At the DD-PBE0 on HSE06 geometries level, Ga on P's site in zinc-blende GaP (F-43m) (charge 0, spin 1, about C3v symmetry, nucleus: P with 4 Ga at 2.36 Å, 7.72 Å from the atom with the most spin, mean of 6 alike) (remark: the ground state is unsure; the isotropic part lacks core polarization) shows a ³¹P Fermi contact hyperfine constant of 8.03 MHz and a ³¹P dipolar HFC A_dip (A∥ = A_iso + 2A_dip) of 3.81 MHz.